According to r²SCAN + one-dimensional multiphonon theory with HSE06 coupling, a substitutional Rh impurity at the Zr site in baddeleyite (zirconium(IV) oxide) (N↑ − N↓ equivalent to 1 μB at q = -2 and 0 μB at q = -3) (remark: one charge is never the lowest (negative U); such values missed their lab check badly, and real capture can be far faster) has a direct multiphonon capture cross-section at 300 K (electron capture at charge -2) of 1.5e-20 cm².

At the HSE level, an N dangling bond (backed by three Ga) near the interface of Al2O3 on GaN(0001) (1.3 Å into the GaN from interface 2, the N face, (000-1), of GaN against Al2O3, Fermi level at the VBM of GaN, against H2 molecules) (remark: one site in one model; not checked against measurements) shows a formation energy from the H-passivated site (charge 0) of 2.55 eV and a formation energy from the H-passivated site (charge -1) of 3.90 eV.

According to transition-state theory on r²SCAN+rVV10, an isolated Ru adatom on 2 ML of pseudomorphic Nb on W(110) (remark: not checked against measurements; the added element's arrangement is assumed) has a rate per path of hopping in the easiest direction (25 °C) of 400000 s⁻¹, a rate per path of hopping in the easiest direction (100 °C) of 8.3e+06 s⁻¹, a rate per path of hopping in the easiest direction (250 °C) of 2.6e+08 s⁻¹ and a rate per path of hopping in the easiest direction (400 °C) of 1.7e+09 s⁻¹.

At the RPBE level, the Al-terminated θ-CuAl2(110) / CsCl-type IrAl(110) junction (stacking from bottom to top, 5:8 coincidence cell, strain ≤ 0.1%, close-packed rows rotated by 22° from one crystal to the next) (remark: the same calculation in r2SCAN missed its lab check; an idealized interface; a lower structure may exist) shows a work of adhesion (between the lower CuAl2 and the upper IrAl) of 2.16 J/m².

According to r²SCAN with semicore states, an In atom (bonded to 5 O at 2.03 to 2.28 Å) in low-density a-InGaZnO4 model with ρ = 5.24 g·cm⁻³ (defect-free quenched configuration #6) (remark: such values missed their lab check, which had only other elements; a learned potential made the glass) has a quadrupole coupling C_Q of ¹¹⁵In of -406 MHz.

According to r²SCAN, S at a substitutional site neighboring Sn at a substitutional site in elemental silicon (N↑ − N↓ equivalent to 1 μB at q = +1 and 0 μB at q = 0) (remark: such values missed their lab check) has a relaxation energy (charge +1, from the geometry of charge 0) of 0.01 eV, a Huang Rhys factor (charge +1, from the geometry of charge 0) of 0.43, an effective phonon energy (charge +1, along the +1/0 configuration coordinate) of 33 meV, a relaxation energy (charge 0, from the geometry of charge +1) of 0.01 eV, a Huang Rhys factor (charge 0, from the geometry of charge +1) of 0.42 and an effective phonon energy (charge 0, along the +1/0 configuration coordinate) of 32 meV.

At the scalar-relativistic r²SCAN level, an isolated Se⁰–Te⁰ atom pair (head-on impact, CM-frame energies, lowest electronic state obtained) (remark: not checked against measurements) shows a distance of closest approach (at 1000 eV) of 0.673 Å and a distance of closest approach (at 3000 eV) of 0.4742 Å.

At the r²SCAN-D4//PBE0-D3(BJ) level, the gas-phase reaction SiCl3 → SiCl2 + Cl shows a bond dissociation enthalpy at 298 K of 307.1 kJ/mol.

At the r²SCAN+rVV10//rev-vdW-DF2 level, CH3CH2CH2CH3 adsorbed on Si-terminated NbSi2(10-12) (remark: the same calculation in rev-vdW-DF2 missed its lab check on binding energies) shows a harmonic free energy of adsorption at 10 Pa (200 °C) of 0.71 eV, a harmonic free energy of adsorption at 10 Pa (300 °C) of 0.93 eV and a harmonic free energy of adsorption at 10 Pa (400 °C) of 1.14 eV.

According to PBEsol ΔSCF on r²SCAN+rVV10 geometries, a Ta atom (in C2H5Cl3Ta; bonded to C and 3 Cl, and to 2 O of the surface) of the adsorbed product of the step O-TaCl4* + BEt3 → O-TaEtCl3* + BEt2Cl (earlier: TaCl5 binds at O-H and loses Cl as HCl) on (101) face of alpha-cristobalite SiO2 carrying 4.9 hydroxyls per square nanometre as single silanols (coverage 0.61 × 10¹⁴ cm⁻²) (remark: its lab check passed, but had no case like this; its calibration, in a metal, may not carry over; the product may have lower forms; less sure for a transition metal in a compound) has a core-level Ta 4f7/2 binding energy (from the vacuum level of the adsorbate-free surface, calibrated to one measured line) of 32.09 eV.

According to r²SCAN, an O atom (bonded to 2 In and 1 Ga; 3.05 Å from the defect) at interstitial H (charge -1; as H on metal; nearest metals Zn at 1.6 Å, In at 2.0 Å, In at 3.3 Å, Ga at 3.4 Å and In at 3.6 Å) in amorphous In-Ga-Zn-O (In:Ga:Zn = 2:2:1) (remark: such values missed their lab check; a learned potential made the glass; usually not the lowest form at this charge; includes a lasting rearrangement of the glass) has a quadrupole coupling C_Q of ¹⁷O of 6.03 MHz and a field-gradient asymmetry η of 0.34.

According to harmonic transition-state theory on r²SCAN+rVV10//rev-vdW-DF2, *CNH2 → *CNH + *H on C54-TiSi2(111) (Si-terminated) (remark: the same calculation in rev-vdW-DF2 missed its lab check on barriers; the surface itself rearranges) has a log10 of the backward rate constant in s⁻¹ (300 °C, per site at unit coverages) of 5.0.

At the HSE06 + Boltzmann transport with a constant mean free path level, tetragonal LaAuAl3 (I4mm) (after r2SCAN structural relaxation) (remark: the same calculation in r2SCAN missed its lab check) shows an ordinary weak-field Hall coefficient at 295 K (negative if electron-like) (field along a) of 3.71 ×10⁻¹⁰ m³/C, an ordinary weak-field Hall coefficient at 295 K (negative if electron-like) (field along c) of 4.10 ×10⁻¹⁰ m³/C and an ordinary weak-field Hall coefficient at 295 K (negative if electron-like) (averaged over directions) of 3.84 ×10⁻¹⁰ m³/C.

According to ωB97M-V/C-PCM//B3LYP-D4, the aqueous reaction H2O + [SiF3(OB(OH)3)]⁻ → [B(OH)4]⁻ + SiF3(OH) (1 M undissociated species in pure water, implicit solvent only) (remark: checked against only a few measurements) has a Gibbs energy of reaction at 25 °C of 36.8 kJ/mol.

At the HSE level, Ir on In's site in zinc-blende InP (F-43m) (net spin 2 μB at charge 0 and 3 μB at charge -1) (remark: the spin is unsure; such values missed their lab check) shows an emission width at 0 K (hole capture at charge -1) of 0.13 eV.

At the RPBE-D3//r²SCAN+rVV10 level, AlCl3 on AlN(10-10) with every top Al capped by one NH2 and every top N capped by one H (undissociated, 1.08 molecules/nm²) (remark: not checked against measurements; counts from the monomer, though the vapour can be largely dimers) shows an adsorption energy (negative if bound) of -2.19 eV.